- Mg1 S2 Zn1 [P-4m2]: DFT-HSE06 formation energy per atom -1.3 eV atom⁻¹